{"formula": "tetragonal Ga3Ir4ZrY2", "sg": "P-4m2", "case": "193Ir Mössbauer spectrum", "xc": "r²SCAN", "mean IS (vs. metallic Ir) [mm/s]": 0.78}
{"formula": "triclinic C7H9CuNO7P2", "sg": "P-1", "xc": "r2SCAN+rVV10 shifted to the HSE06 gap", "direct-transition absorption onset at α = 1 × 10⁴ cm⁻¹ [eV]": 3.61, "calculated absorption threshold measured from the band-gap energy [eV]": 0.03, "direct-transition absorption onset at α = 10 × 10⁴ cm⁻¹ [eV]": 4.10, "direct contribution to the absorption coefficient at 589 nm [per μm]": 0.00, "theoretical maximum power conversion efficiency of a 0.5 μm thick solar cell from direct absorption [%]": 0.7}